DFT results

r2SCAN+rVV10 gives palladium selenide (Pd$_{3}$Se$_{4}$) [R$\bar{3}$m] a CIE L* of 88, an a* of -1, a CIELAB b* of 4 and a C* of 4. r2SCAN+rVV10 gives monoclinic Cs3Sm2TmSe6 [C2/m] a volume of 32 Å³/atom. DFT (r2SCAN) gives rubidium potassium tin fluoride (Rb$_{2}$KSnF$_{8}$) [P2/m] an electron effective mass of 11.00 mₑ. DFT (r2SCAN) gives magnesium iridium silicide (Mg$_{3}$IrSi$_{3}$) [C2/m] a reflectance at 450 nm of 50 %, a reflectance at 550 nm of 48 %, a reflectance at 633 nm of 49 % and a reflectance at 650 nm of 49 %. r2SCAN+rVV10 predicts that NaKRbBP$_{2}$ [C2/m] has a zz component of the Rb electric-field-gradient tensor in its principal axis system of 5.55 ×10²¹ V/m², an asymmetry parameter η of the Rb EFG tensor of 0.28, a size of the Rb NMR quadrupolar coupling C$_{Q}$ of 17.9 MHz, a highest NQR transition frequency for Rb of 9.08 MHz, a zz component of the K electric-field-gradient tensor in its principal axis system of -0.64 ×10²¹ V/m² and an asymmetry parameter η of the K EFG tensor of 0.68. DFT (r2SCAN) predicts that Ti$_{4}$Ge$_{3}$Si [P2$_{1}$/m] has an imaginary dielectric function ε$_{2}$ (interband only) at 0.5 eV of 74, an imaginary dielectric function ε$_{2}$ (interband only) at 0.75 eV of 49, an imaginary dielectric function ε$_{2}$ (interband only) at 1 eV of 37, an imaginary dielectric function ε$_{2}$ (interband only) at 1.25 eV of 31, an imaginary dielectric function ε$_{2}$ (interband only) at 1.5 eV of 24 and an imaginary dielectric function ε$_{2}$ (interband only) at 2 eV of 18. DFT (r2SCAN) predicts that FeAg$_{2}$GeS$_{4}$ [I$\bar{4}$] has an elastic modulus c$_{16}$ of -0.7 GPa. hybrid DFT (HSE06) predicts that NiCu$_{6}$Y$_{2}$Ba$_{4}$O$_{15}$ [Cm] has a maximum absolute site-projected moment within Ni spheres of 1.64 Bohr magnetons and a maximum absolute site-projected moment within Cu spheres of 0.69 Bohr magnetons. DFT (r2SCAN) gives Pd$_{3}$Pt$_{4}$Zn intermetallic [C2/m] an unscreened Drude plasma frequency ħω_p of 5.67 eV, a minimum Drude plasma frequency over polarization directions of 3.98 eV, a plasmonic figure of merit −ε′/ε″ at 633 nm of 0.85, a total solar absorptance of an opaque surface of 25 %, a light transmittance τ$_{v}$ of a 10 nm layer of 22 % and a mean imaginary part of the interband dielectric function from 800 to 2500 nm of 51. DFT (r2SCAN) gives nickel cobalt sulfide (Ni$_{3}$CoS$_{4}$) [P$\bar{4}$3m] a net magnetic moment μ of 0.2 μ_B/atom. DFT (r2SCAN) predicts that La$_{8}$Sc$_{2}$In intermetallic [C2/m] has a logarithmic derivative of the magnetic moment with respect to volume of 3.75 and a bulk modulus of elasticity of 29.7 GPa. r2SCAN+rVV10 gives C4H16N10O6Se [P-1] a 2p orbital population per N atom (occupied states) of 3.7, a band center ε_2p − E$_{VBM}$ of occupied N states of -5.94 eV, a 4p orbital population per Se atom (occupied states) of 1.4 and a band center ε_4p − E$_{VBM}$ of occupied Se states of -6.78 eV. DFT (r2SCAN) predicts that SrSc$_{4}$Pt$_{5}$ intermetallic [P4/mmm] has a reflectance at 450 nm of 33 %, a reflectance at 550 nm of 52 %, a reflectance at 633 nm of 65 % and a reflectance at 650 nm of 67 %. DFT (r2SCAN) gives BaLa2ScO5 [Immm] an imaginary dielectric function ε$_{2}$ (interband only) at 0.5 eV of 7.1, an imaginary dielectric function ε$_{2}$ (interband only) at 0.75 eV of 10, an imaginary dielectric function ε$_{2}$ (interband only) at 1 eV of 7.9, an imaginary dielectric function ε$_{2}$ (interband only) at 1.25 eV of 3.4, an imaginary dielectric function ε$_{2}$ (interband only) at 1.5 eV of 2.1 and an imaginary dielectric function ε$_{2}$ (interband only) at 2 eV of 1.7. DFT (r2SCAN) predicts that YCr$_{4}$Fe$_{8}$ intermetallic [I4/mmm] has an Y magnetic moment of -0.30 Bohr magnetons and a Cr magnetic moment of -0.59 Bohr magnetons. DFT (r2SCAN) gives YZrAl2 [Pmmm] a zz component of the Al electric-field-gradient tensor in its principal axis system of -2.29 ×10²¹ V/m², an asymmetry parameter η of the Al EFG tensor of 0.14, a size of the Al NMR quadrupolar coupling C$_{Q}$ of 8.12 MHz and a highest NQR transition frequency for Al of 2.43 MHz.